We ran r2SCAN+rVV10 on Mo(C6H6)2 adsorbed on amorphous WO3 with an OH density of 4.1 nm⁻², as a model of native W oxide (1.46 nm² of surface per supercell) (remark: an electron probably moves on adsorption; may be too low, as electrons probably enter the slab's coarsely sampled conduction band; one patch of a glass that a learned potential made; the adsorbed molecule is an ion) and found that its shortest distance from the molecule's H to the surface's O is 2.35 Å and its net Bader charge of the adsorbed molecule is 0.83 e.